First-principles data

- ZnPo [F-43m]: DFT-PBEsol longitudinal speed of sound in a polycrystal 3.031 km/s, transverse speed of sound in a polycrystal 1.593 km/s, elastic Debye temperature 168.9 K
- Li4Co3IrTe8 [R-3m, #166]: DFT-PBEsol density of states within about 0.4 eV of the Fermi level 0.444 states/eV per atom, elastic constant C11 63.64 GPa, elastic constant C12 29.78 GPa, elastic constant C13 28.98 GPa, elastic constant C33 101.5 GPa, elastic constant C44 -7.14 GPa
- TiMnIr6 [P-6m2, #187]: DFT-PBEsol volume 13.7 Å³ per atom
- Nb2InO6 [C2/m, #12]: DFT-PBEsol density of states within about 0.2 eV of the Fermi level 0.310 states/eV per atom
- Sc3Pd2Ga4 [P-6, #174]: DFT-PBEsol elastic constant C33 121.0 GPa, elastic constant C44 83.35 GPa, Poisson's ratio (Hill average) 0.278, longitudinal speed of sound in a polycrystal 5.227 km/s, transverse speed of sound in a polycrystal 2.898 km/s, elastic Debye temperature 374.1 K
- zinc molybdate (ZnMoO4) [C2/c, #15]: DFT (LDA) (remark: doubtful) hole mass (harmonic mean over directions) 1.498 m_e
- SrPtP6 [C2/m, #12]: DFT-r2SCAN elastic Debye temperature 299.0 K
- C50H60N4S2 [P-1]: rVV10 (remark: doubtful: the cell isn't fully relaxed) lowest optical phonon at the zone centre (negative if imaginary) 28.43 cm⁻¹